First-principles data

Within r²SCAN, oxygen vacancy with 2 incorporated hydrogen atoms near the interface of amorphous HfO2 on amorphous InGa3Zn2O8 (1.4 Å into the amorphous InGa3Zn2O8 from interface 1) (remark: one site in one model; includes a wider rearrangement of the stack; a lower structure may be missing; the passivant doesn't stay bonded at the defect; not checked against measurements) is found to have an E_bind (>0 if bound) with respect to 2 separate H_i at 4.9 Å inside a-InGa3Zn2O8, EF at the a-InGa3Zn2O8 valence-band maximum of -0.49 eV, an Eb (positive = bound) vs. 2 isolated interstitial H atoms 4.9 Å into a-InGa3Zn2O8, EF at midgap of a-InGa3Zn2O8 of -0.49 eV and a binding energy of 2 H atoms relative to separate interstitials 4.9 Å into amorphous InGa3Zn2O8 (positive if bound), Fermi level at the amorphous InGa3Zn2O8 conduction-band edge of -0.49 eV.